First-principles data

* monoclinic Y3Ca3P3TeS2 (Cm, monoclinic): HSE06 formation enthalpy -1.90 eV per atom
* LiLa2RuO6 (C2/m), Mn substituting for Ru, 1 in 4: PBEsol (remark: not the ground state) theoretical HOMO-LUMO gap 0.000 eV